First-principles data

* Zr2Sn2SSe7 (space group Cm), sheet, 1 layer: PBE+D3(BJ) cleavage energy 0.38 J/m2
* LiCuPb intermetallic (space group P63/mmc): DFT (r2SCAN) density of states within about 0.2 eV of the Fermi level 0.271 states/eV per atom